DFT results

Compound & Case & Method & Remark & Single stable charge state over the full range of E$_F$ in the Si gap [e] \\
\hline
nitrogen dangling bond (two silicon neighbors) with added chlorine close to the interface between Si$_4$O$_5$N$_2$ and (001) silicon & d$_{int}$ = 4.5 Å (in a-Si$_4$O$_5$N$_2$, from interface #2) & DFT (r2SCAN) & one site in one model; shallow levels aren't counted; a lower structure may be missing & 0.00 \\
missing O atom near the interface of a SiO$_2$ film on Si(111) & d = 5.3 Å from interface 1 into a-SiO$_2$, local coordination 2 × Si & HISS & one site in one model; shallow levels aren't counted & 0.00 \\